Computed values

InTiHf₂N [P4/mmm, #123], neutral In on the Ti site, 30-atom supercell by PBEsol (remark: doubtful: the moment doesn't fit the electron count, so bands are partly filled on this k-mesh) => net μ_spin per cell 1.236 μB, maximum site-projected spin moment 0.148 μB
AgAlTe2 [I-42d], Cr substituting for Ag, 1 in 8 by r2SCAN => net μ_spin per cell 5 μB, maximum site-projected spin moment 4.238 μB
Cd5HgSe6 [Cm], Cu substituting for Cd (site 4 of 5), 1 in 15 by vdW-DF2 (remark: doubtful) => net μ_spin per cell 0.236 μB, maximum site-projected spin moment 0.060 μB
Tl₅Nb₂S₄Cl₉ [Immm, #71], Cd incorporated on the Tl sublattice (6-fold site), sublattice concentration 1/10 by LDA (remark: doubtful) => net μ_spin per cell 0.307 μB, maximum site-projected spin moment 0.062 μB
Ga8TeSe7 [P1], P substituting for Se (site 3 of 7), 1 in 14 by mTASK (remark: doubtful: the moment doesn't fit the electron count, so bands are partly filled on this k-mesh) => net μ_spin per cell 0.556 μB, maximum site-projected spin moment 0.086 μB
2H-SnS₂, Li incorporated on the Sn sublattice, 11.1% Li substitution by r2SCAN (remark: doubtful: the moment doesn't fit the electron count, so bands are partly filled on this k-mesh) => net μ_spin per cell 1.59 μB, maximum site-projected spin moment 0.171 μB
TlSe-type InGaTe2 [I4/mcm], V substituting for Ga, 1 in 8 by r2SCAN+rVV10 => net μ_spin per cell 1.926 μB, maximum site-projected spin moment 2.068 μB
OsRbCsO₄ [I4̄, #82], Ca incorporated on the Rb sublattice, sublattice concentration 1/4 by r2SCAN => net μ_spin per cell 1 μB, maximum site-projected spin moment 0.116 μB